Calculated properties

formula & space group & functional & remark & formation energy referenced to the R$\bar{3}$m phases of Zr$_2$PS$_2$ and Zr$_2$PSe$_2$ [meV per atom] \\
\hline
Zr$_2$PSeS & P2/m & r²SCAN & doubtful: it includes the strain energy of another functional's geometry & -0.138 \\